## In3Ga2AlN6 (Cm, monoclinic), ε = +1% along [001], all other strain components zero
GGA-PBE results
reciprocal of the direction-averaged inverse hole effective mass: 0.266 m_0

## WMoS2Se2 (P-6m2, hexagonal)
LDA results
reciprocal of the direction-averaged inverse hole effective mass: 0.749 m_0

## ordered Zr0.5Hf0.5O2 (P21, monoclinic)
PW91 results
remark: doubtful
reciprocal of the direction-averaged inverse hole effective mass: 2.696 m_0

## hafnium silicate (P21/c, monoclinic)
GGA-PBEsol results
reciprocal of the direction-averaged inverse hole effective mass: 2.033 m_0

## antiperovskite Ca3NBi
GLLB-SC results
reciprocal of the direction-averaged inverse hole effective mass: 0.189 m_0

## YGaAl2N4 (P-42m, tetragonal)
WC results
reciprocal of the direction-averaged inverse hole effective mass: 1.549 m_0

## TiPt2S2Se4, sheet
SCAN results
reciprocal of the direction-averaged inverse hole effective mass: 0.351 m_0

## Ag2Si2O5 (P2, monoclinic)
WC results
remark: doubtful
reciprocal of the direction-averaged inverse hole effective mass: 3.159 m_0

## ordered In0.5Al0.5Sb (P-4m2, tetragonal), (110) plane strained biaxially by +2%
GGA-PBEsol results
remark: doubtful: the gap is so narrow that the bands may be inverted
reciprocal of the direction-averaged inverse hole effective mass: 0.047 m_0

## ordered W0.25Mo0.75S2, two-dimensional (2D) nanosheet, +1.5% uniaxial strain along the shortest lattice vector
GGA-PBE results
reciprocal of the direction-averaged inverse hole effective mass: 2.448 m_0

## Mg3Al2N4 (C2/c, monoclinic)
revTPSS results
remark: doubtful
reciprocal of the direction-averaged inverse hole effective mass: 0.737 m_0

## Lu2AsPO8 (I-4m2, tetragonal)
GGA-PBE results
reciprocal of the direction-averaged inverse hole effective mass: 3.730 m_0

## Zn2HgSeTe2 (I-4m2, tetragonal)
TASK results
reciprocal of the direction-averaged inverse hole effective mass: 0.221 m_0

## Sn3GeSi2N8 (Pm, monoclinic)
LDA results
remark: doubtful
reciprocal of the direction-averaged inverse hole effective mass: 1.635 m_0

## Bi3SbS3Te3, two-dimensional (2D) nanosheet, both in-plane lattice constants changed by +1%
GGA-PBE results
remark: doubtful
reciprocal of the direction-averaged inverse hole effective mass: 1.259 m_0

## Ga4N3Cl3, two-dimensional (2D) nanosheet, +2% uniaxial strain along the shortest lattice vector
LDA results
reciprocal of the direction-averaged inverse hole effective mass: 2.152 m_0
energy relative to the unstrained structure: 4.204 meV atom⁻¹
uniaxial stress (tension positive): 2.643 N/m